## ZrO2 (Pca21), Bi on Zr's site
r2SCAN meta-GGA results
Bader charge of the Bi atom in charge state +1: 2.64 e
Bader charge of the Bi atom in charge state -1: 2.04 e

## c-indium(III) oxide, Bi<sub>In</sub> center, Wyckoff position 24d, coordinated by 6 O at an average distance of 2.19 Å
r2SCAN meta-GGA results
Bader charge of the Bi atom in charge state +2: 2.54 e
Bader charge of the Bi atom in charge state +1: 2.21 e
Bader charge of the Bi atom in charge state 0: 1.97 e

## 2H-tungsten disulfide, Bi<sub>W</sub> center
r2SCAN+rVV10 results
remark: this charge state isn't settled
Bader charge of the Bi atom in charge state -1: 1.24 e